Within PBEsol, ZrMoN2 in P-3m1, trigonal ((11-20) plane strained biaxially by +1.5%) is found to have a density of states within about 0.2 eV of the Fermi level of 0.310 states/eV per atom, an energy relative to the unstrained cell of 9.518 meV/atom and a mean in-plane stress, positive in tension of 9.301 GPa.
Within MACE-MPA-0 (machine-learned potential), TiMoN2 in P-3m1 (remark: without LO-TO splitting) is found to have a highest zone-center phonon of 547 cm⁻¹.